formula, space group, system, theory, result
Ba5Sr5Mg2, C2/m, "Na substituting for Sr (13-fold site), 1 in 15", r2SCAN meta-GGA, substitution energy 0.22 eV
orthorhombic MgAg₂InF₇, Imma, "Tl-on-In substitution, on 1 of 4 sublattice sites", r2SCAN meta-GGA, theoretical widest gap near the Fermi level 1.463 eV; theoretical gap between filled and empty levels 1.463 eV